Simulation summary

## monoclinic K2CN2 (space group C2/m, No. 12)
hybrid DFT (HSE06) results
computed band gap: 4.62 eV

## orthorhombic ZrSnO4 (space group Cmmm, No. 65)
hybrid DFT (HSE06) results
computed band gap: 3.90 eV

## InAl(BO3)2 (space group R-3)
DFT (r2SCAN) results
computed band gap: 4.83 eV

## phenakite-type LiGaGeO4
hybrid DFT (HSE06) results
computed band gap: 5.18 eV